First-principles data

Crystal, Case, Functional, Remark, Result
Y-doped wurtzite Ga0.75Sc0.25N with Y on 4.17% of cation sites, "cell and ions relaxed to zero stress, one Ga34Sc12Y2N48 SQS cell, single ferroelectric domain", DFT (LDA), not checked against measurements, second-order elastic constant C11 289 GPa; second-order elastic constant C12 146 GPa; second-order elastic constant C13 125 GPa; second-order elastic constant C33 243 GPa; second-order elastic constant C44 75 GPa
"Hf0.5Zr0.5O2:Gd (Pca2₁, 6.25% cation-site substitution, 1.56% of O sites vacant for charge balance)", "coherently strained (111) film, -3% biaxial, disorder represented by one Hf15Zr15Gd2O63 quasirandom cell, single ferroelectric domain, 1-axis long, 3-axis parallel to the fluorite-referenced polarization", r²SCAN+rVV10, not checked against measurements, second-order elastic constant C11 421 GPa; second-order elastic constant C22 399 GPa; second-order elastic constant C33 381 GPa; second-order elastic constant C23 135 GPa; second-order elastic constant C13 152 GPa; second-order elastic constant C12 187 GPa
Cd-doped wurtzite ZnO with Cd on 25% of cation sites, "(0001) film, εxx = εyy = +2%, single SQS cell (Zn36Cd12O48), single ferroelectric domain", DFT-PBEsol, "not checked against measurements; the gap is narrow, which makes responses unsure", second-order elastic constant C11 176 GPa; second-order elastic constant C12 108 GPa; second-order elastic constant C13 98 GPa; second-order elastic constant C33 147 GPa; second-order elastic constant C44 34 GPa
polar Pca2₁ phase of Hf0.5Zr0.5O2 with 6.25 cat.% Ta and N on 3.12% of anion sites, "fully relaxed (zero stress), one Hf15Zr15Ta2O62N2 SQS realization, single ferroelectric domain, Voigt axes 1 ∥ long lattice vector and 3 ∥ P counted from fluorite", DFT-PBEsol, not checked against measurements, second-order elastic constant C11 380 GPa; second-order elastic constant C22 393 GPa; second-order elastic constant C33 386 GPa; second-order elastic constant C23 132 GPa; second-order elastic constant C13 116 GPa; second-order elastic constant C12 148 GPa
B-doped wurtzite AlN with B on 8.33% of cation sites, "(0001) film, εxx = εyy = +3%, single SQS cell (Al44B4N48), single ferroelectric domain", r²SCAN+rVV10, not checked against measurements, second-order elastic constant C11 360 GPa; second-order elastic constant C12 101 GPa; second-order elastic constant C13 110 GPa; second-order elastic constant C33 307 GPa; second-order elastic constant C44 135 GPa
wurtzite AlN co-doped with Mg (33.3% of cation sites) and V (16.7% of cation sites), "cell and ions relaxed to zero stress, one Al24Mg16V8N48 SQS cell, single ferroelectric domain", DFT (r2SCAN), not checked against measurements, second-order elastic constant C11 287 GPa; second-order elastic constant C12 122 GPa; second-order elastic constant C13 107 GPa; second-order elastic constant C33 201 GPa; second-order elastic constant C44 87 GPa
wurtzite AlN co-doped with Ca (8.33% of cation sites) and Si (8.33% of cation sites), "(0001) film, εxx = εyy = +3%, single SQS cell (Al40Ca4Si4N48), single ferroelectric domain", DFT-PBEsol, not checked against measurements, second-order elastic constant C11 287 GPa; second-order elastic constant C12 95 GPa; second-order elastic constant C13 106 GPa; second-order elastic constant C33 235 GPa; second-order elastic constant C44 108 GPa
In-doped wurtzite Al0.75Sc0.25N with In on 2.08% of cation sites, "cell and ions relaxed to zero stress, one Al35Sc12InN48 SQS cell, single ferroelectric domain", DFT (LDA), not checked against measurements, second-order elastic constant C11 323 GPa; second-order elastic constant C12 153 GPa; second-order elastic constant C13 135 GPa; second-order elastic constant C33 236 GPa; second-order elastic constant C44 100 GPa
wurtzite GaN with B on 16.7% of the cation sites, "(0001) film at -1% biaxial strain, one quasi-random Ga40B8N48 cell, single domain", DFT (LDA), not checked against measurements, second-order elastic constant C11 431 GPa; second-order elastic constant C12 163 GPa; second-order elastic constant C13 108 GPa; second-order elastic constant C33 399 GPa; second-order elastic constant C44 108 GPa
"HfO2:Tb (Pca2₁, 12.5% cation-site substitution, 3.12% of O sites vacant for charge balance)", "fully relaxed (zero stress), one Hf28Tb4O62 SQS realization, single ferroelectric domain, Voigt axes 1 ∥ long lattice vector and 3 ∥ P counted from fluorite", DFT (LDA), not checked against measurements, second-order elastic constant C11 358 GPa; second-order elastic constant C22 392 GPa; second-order elastic constant C33 393 GPa; second-order elastic constant C23 141 GPa; second-order elastic constant C13 132 GPa; second-order elastic constant C12 160 GPa
polar orthorhombic (space group No. 29) ZrO2 with Sn on 6.25% of cation sites and uncompensated V_O on 1.56% of the O sublattice, "fully relaxed (zero stress), one Zr30Sn2O63 SQS realization, single ferroelectric domain, Voigt axes 1 ∥ long lattice vector and 3 ∥ P counted from fluorite", DFT-PBEsol, not checked against measurements, second-order elastic constant C11 330 GPa; second-order elastic constant C22 347 GPa; second-order elastic constant C33 343 GPa; second-order elastic constant C23 115 GPa; second-order elastic constant C13 95 GPa; second-order elastic constant C12 126 GPa
"HfO2:Al (Pca2₁, 6.25% cation-site substitution, 1.56% of O sites vacant for charge balance)", "coherently strained (001) film, -1% biaxial, disorder represented by one Hf30Al2O63 quasirandom cell, single ferroelectric domain, 1-axis long, 3-axis parallel to the fluorite-referenced polarization", DFT-PBEsol, not checked against measurements, second-order elastic constant C11 375 GPa; second-order elastic constant C22 394 GPa; second-order elastic constant C33 409 GPa; second-order elastic constant C23 141 GPa; second-order elastic constant C13 116 GPa; second-order elastic constant C12 161 GPa
Ga-doped wurtzite Al0.75Sc0.25N with Ga on 16.7% of cation sites, "(0001) film, εxx = εyy = +3%, single SQS cell (Al28Sc12Ga8N48), single ferroelectric domain", DFT-PBEsol, not checked against measurements, second-order elastic constant C11 276 GPa; second-order elastic constant C12 119 GPa; second-order elastic constant C13 118 GPa; second-order elastic constant C33 170 GPa; second-order elastic constant C44 109 GPa
polar orthorhombic (Pca21) HfO2 with Ca on 3.12% of the cation sites and compensating vacancies on 1.56% of the O sites, "(001) film at +2% biaxial strain, one quasi-random Hf31CaO63 cell, single domain, axis 1 the long one and 3 along the polarization as counted from fluorite", DFT (r2SCAN), not checked against measurements, second-order elastic constant C11 213 GPa; second-order elastic constant C22 363 GPa; second-order elastic constant C33 357 GPa; second-order elastic constant C23 104 GPa; second-order elastic constant C13 55 GPa; second-order elastic constant C12 60 GPa
"ZrO2:Bi (Pca2₁, 18.8% cation-site substitution, 4.69% of O sites vacant for charge balance)", "fully relaxed (zero stress), one Zr26Bi6O61 SQS realization, single ferroelectric domain, Voigt axes 1 ∥ long lattice vector and 3 ∥ P counted from fluorite", DFT (r2SCAN), not checked against measurements; a more distorted form of the stress-free polar phase is lower, second-order elastic constant C11 254 GPa; second-order elastic constant C22 268 GPa; second-order elastic constant C33 302 GPa; second-order elastic constant C23 112 GPa; second-order elastic constant C13 81 GPa; second-order elastic constant C12 96 GPa
"AlN (wurtzite, anion-site occupancy: C 2.08%, O 2.08%)", "fully relaxed Al48CN46O supercell, single-domain", DFT (r2SCAN), not checked against measurements, second-order elastic constant C11 404 GPa; second-order elastic constant C12 139 GPa; second-order elastic constant C13 102 GPa; second-order elastic constant C33 361 GPa; second-order elastic constant C44 122 GPa